Calculated properties

Compound  Space group  Case  Functional  Result
ordered Ga0.25Al0.75As0.25Sb0.75  P3m1  (11-20) surface, film thickness 10.7 Å  PBEsol  theoretical min. direct gap 0.993 eV
In3Te  P4/mmm  (110) surface, film thickness 5.6 Å  HSE03  D(E) averaged from about 0.2 eV below to about 0.2 eV above E_F 0.467 states/eV per atom